Computed values

HSE06@PBE gives a sheet of ordered Sn0.5Ge0.5Sb2Te4 (C2/m) (number of layers: 1) a computed band gap E_g of 0.8 eV.
DFT-HSE06 gives the (110) surface of Y3PdCu2 (P4/mmm) (7.3 Å film) a computed band gap E_g of 0.0 eV.